DFT results

ScTiCo₄ (F4̄3m) was studied in optB88-vdW, where its formation energy equals -0.4 eV/atom.
chalcopyrite-type CuPN₂ (under uniaxial strain of +2.25% in the [110] direction) was studied in SG4, where its energy relative to the unstrained cell equals 3.745 meV/atom and its uniaxial stress, positive in tension equals 5.704 GPa.
SrMgPCl (P3m1) was studied in DFT-LDA, where its electron effective mass equals 0.55 m_e.
In4Ga3P3As4 (R3m) was studied in PET-OMat-S (machine-learned potential), where its elastic constant C44 equals 27.62 GPa, its Poisson's ratio (Hill average) equals 0.269, its Vickers hardness (empirical estimate) equals 4.633 GPa, its longitudinal speed of sound in a polycrystal equals 4.460 km/s, its transverse speed of sound in a polycrystal equals 2.508 km/s and its elastic Debye temperature equals 281.2 K.
InGaAlP3 (Cmc21) was studied in PBE0, where its calculated smallest direct gap equals 2.769 eV.
Within GGA-PBEsol, Cd₂La₂CuAgP₄ (Cm) is found to have a shear modulus (Hill average) of 35.41 GPa, a Young's modulus (Hill average) of 92.45 GPa, a Poisson's ratio (Hill average) of 0.305, a longitudinal speed of sound in a polycrystal of 4.480 km/s and a transverse speed of sound in a polycrystal of 2.372 km/s.
Within DFT-LDA, Na₂CaHfTe₄ (P2/m) (at p = 8 GPa) is found to have a volume of 24 Å³/atom.
Mn₂OsSi (Pmmm) (under biaxial strain of +2.4% in the (100) plane) was studied in r2SCAN meta-GGA (remark: doubtful: the run may have ended in a false, metastable or unconverged electronic or spin state), where its magnetic moment equals 1.6 μB/atom.
Within MACE-MPA-0 (machine-learned potential), L12-ordered Fe₃Pt (under biaxial strain of +3% in the (111) plane) is found to have a lowest optical phonon at the zone centre (negative if imaginary) of 115.4 cm⁻¹.
Within r2SCAN+SOC, La₃AuS₆ (P1̄) (-3.6% biaxial strain in (001), no Poisson relaxation) is found to have an energy relative to the unstrained cell of 36.42 meV/atom and a mean in-plane stress, positive in tension of -6.770 GPa.
Within HSE06 hybrid DFT, BaCu₂HfS₄ (I222) (at the lattice parameters of BaCu₂HfSe₄) is found to have a calculated band gap of 2.6 eV.
SrPtZnAl2 (I4mm) was studied in GGA-PBEsol, where its density of states within about 0.2 eV of the Fermi level equals 0.526 states/eV per atom, its shear modulus (Hill average) equals 31.90 GPa, its Young's modulus (Hill average) equals 83.94 GPa, its elastic constant C11 equals 105.4 GPa, its elastic constant C12 equals 51.92 GPa and its elastic constant C13 equals 63.78 GPa.
Sr₂Fe₂OS₂Cl₂ (I4/mmm) (+2% strain along [001], no Poisson relaxation) was studied in HSE06 hybrid DFT, where its largest spin moment on one atom equals 3.574 μB, its energy relative to the unstrained cell equals 2.136 meV/atom and its uniaxial stress, positive in tension equals 1.709 GPa.
Cu₆In₂N (Fm3̄m) was studied in DFT-LDA (remark: doubtful), where its density of states within about 0.2 eV of the Fermi level equals 0.467 states/eV per atom.
Within SevenNet-0 (machine-learned potential), ScHfNbO₆ (P3̄1c) is found to have a formation energy of -3.1 eV/atom.
Within DFT-LDA, HfVB₄ (Pmmm) (superlattice with a 1 + 1 repeat) is found to have a density of states within about 0.4 eV of the Fermi level of 0.368 states/eV per atom.
Within GGA-PBEsol, ordered FrAuSe₀.₇₅S₀.₂₅ (Imm2) (at p = 3 GPa) (remark: without LO-TO splitting) is found to have a highest zone-center phonon of 344 cm-1.
Within r2SCAN meta-GGA, TiRu₂Al₃ (P4/mmm) is found to have a resistivity times mean free path, ρλ (along c) of 19.79 10⁻¹⁶ Ω m².
K₂TiNbO₆ (Fm3̄m) was studied in GGA-PBEsol, where its bulk modulus equals 172 GPa.
Within HSE06 hybrid DFT, HfTi₂N₂ (Immm) (at p = 2.5 GPa) is found to have a volume of 12 Å³/atom.
Al₂Ga₄PAs₅ (Pmm2) was studied in GFN1-xTB (tight binding), where its bulk modulus equals 58 GPa.
GaAlSb2 (Pmm2) was studied in PET-OMat-S (machine-learned potential), where its bulk modulus equals 48 GPa.
Within rev-vdW-DF2, AsOBr (P4/nmm) is found to have an electron effective mass of 0.25 m_e.
Within GGA-PBEsol, Sr₂Mn₂OTe₂F₂ (I4/mmm) is found to have a bulk modulus of 59 GPa.
PbSnSSe (P2/m) (-0.8% biaxial strain in the (010) plane) was studied in r2SCAN+rVV10+SOC (remark: doubtful: the gap is so narrow that the bands may be crossed or inverted), where its calculated band gap equals 0.1 eV.
Within r2SCAN meta-GGA, ordered K₂S₀.₅Se₀.₅ (R3̄m) is found to have a formation energy of -1.3 eV/atom.
InAl₂AsSb₂ (P3m1) (at the lattice parameters of InGa₂AsSb₂) was studied in MACE-MPA-0 (machine-learned potential) (remark: without LO-TO splitting), where its highest zone-center phonon equals 295 cm-1.
LiBeBi (P63mc) was studied in PBE0, where its calculated band gap equals 1.7 eV.
Within HSE06+BSE, cubic GaN is found to have a refractive index at 589 nm with excitons of 2.534. In the lab, GaN (F-43m) shows a refractive index of 2.3 (zinc blende, infrared).
Within GGA-PBEsol, ordered Sn₀.₄Si₀.₆ (R3̄m) (remark: without LO-TO splitting) is found to have a highest zone-center phonon of 467 cm-1.
Within DD-RSH-CAM, ordered Mg₀.₂₅Cd₀.₅Hg₀.₂₅S (Pm) is found to have a calculated smallest direct gap of 2.683 eV.
Within GGA-PBEsol, Cs₂KCuF₆ (Fm3̄m) (remark: without LO-TO splitting) is found to have a highest zone-center phonon of 472 cm-1.